| formula | space group | method | remark | mixing enthalpy with respect to Fd-3m Si3N4 and Fd-3m Sn3N4 [meV/atom] |
|---|---|---|---|---|
| ordered Sn0.5Si2.5N4 | No. 216 | LDA | doubtful: it includes the strain energy of another functional's geometry | 55.68 |